Computed values

Q: What does DFT (r2SCAN) give for LaYGa6 (space group P4/mmm)?
A: The interband ε2 (0.5 eV) is 73, the interband ε2 (0.75 eV) is 31, the interband ε2 (1 eV) is 34, the interband ε2 (1.25 eV) is 43, the interband ε2 (1.5 eV) is 40 and the interband ε2 (2 eV) is 31.

Q: What does DFT (r2SCAN) give for Mg₂Ni₃Ge (space group R3̄m)?
A: The shear modulus is 74.1 GPa, the Young's modulus is 187 GPa, the Poisson ratio is 0.26, the density is 6.12 g/cm³, the hydrostatic bulk modulus is 131 GPa and the universal anisotropy index is 0.24.

Task: estimate the DFT (r2SCAN) result for Ba₂NpVS₆ (space group C2/m).
Answer: site moments (Np) 2.57 μB and site moments (V) 1.47 μB

Q: What does r²SCAN+U+rVV10 shifted to the HSE06 gap give for CdMn₂Br₆ (space group C2/m)?
A: The refractive index at long wavelengths is 1.96, the electronic permittivity is 3.84, the refractive index at 589 nm is 2.01, the birefringence at long wavelengths is 0.044, the birefringence at 589 nm is 0.050 and the Abbe number is 28.

Task: estimate the hybrid DFT (HSE06) result for Hg(AsF₆)F (space group P2₁/c).
Answer: calculated band gap 4.59 eV

Task: estimate the DFT (r2SCAN) result for BaRh₂Sn (space group P6₃/mmc).
Answer: interband ε2 (0.5 eV) 34, interband ε2 (0.75 eV) 33, interband ε2 (1 eV) 27, interband ε2 (1.25 eV) 15, interband ε2 (1.5 eV) 15 and interband ε2 (2 eV) 12

Task: estimate the hybrid DFT (HSE06) result for SbP₂O₇ (space group P2₁/c).
Answer: calculated band gap 4.22 eV

Q: What does hybrid DFT (HSE06) give for BaCeGeO₅ (space group C2/c)?
A: The calculated least direct gap is 4.20 eV, the calculated band gap with spin-orbit coupling is 4.07 eV and the calculated least direct gap with spin-orbit coupling is 4.07 eV.

Q: What does DFT (r2SCAN) give for LaSc₂Zn₉ (space group R3̄m) (remark: metallic, and in good metals electrons carry most of the heat)?
A: The bulk over shear modulus is 1.79, the longitudinal sound speed is 4.78 km/s, the transverse sound speed is 2.70 km/s, the mean sound speed is 3.00 km/s, the Debye temperature is 347 K and the minimum lattice thermal conductivity is 0.85 W/(m K).

Task: estimate the DFT (r2SCAN) result for Cu₁₅Zn₄In (space group P4/mmm).
Answer: volume 12.3 Å³/atom

Task: estimate the DFT (r2SCAN) result for Ni2TiGe (space group P63/mmc).
Answer: elastic constant (C11) 329 GPa, elastic constant (C12) 149 GPa, elastic constant (C13) 104 GPa, elastic constant (C33) 311 GPa and elastic constant (C44) 74.0 GPa

Q: What does r²SCAN + SOC give for RaZn(CO3)F2 (space group P63/m)?
A: The r2SCAN gap with the coupling is 5.48 eV.

Q: What does DFT (r2SCAN) give for Hf8FeCo2 (space group C2/m)?
A: The electrons per atom (filled shells, Hf 5d) is 3.1, the band centre from the Fermi level (filled shells, Hf 5d) is -2.00 eV, the electrons per atom (filled shells, Fe 3d) is 6.9, the band centre from the Fermi level (filled shells, Fe 3d) is -1.76 eV, the electrons per atom (filled shells, Co 3d) is 7.9 and the band centre from the Fermi level (filled shells, Co 3d) is -1.93 eV.

Task: estimate the r²SCAN+rVV10 result for Cs3YBi2S6 (space group C2/m).
Answer: distance to the next valence band 0.24 eV

Task: estimate the r²SCAN+U shifted to the HSE06 gap result for MnGeF₄ (space group Pmn2₁).
Answer: onset of direct absorption at 1 per μm 5.73 eV, calculated onset above band gap 0.64 eV, onset of direct absorption at 10 per μm 5.99 eV, direct absorption at 589 nm 0.00 per μm and efficiency of an ideal solar cell 0.5 μm thick by direct absorption 0.0 %

Task: estimate the DFT (r2SCAN) result for Li₃InH₆ (space group P2₁/c).
Answer: distance to the next valence band 0.37 eV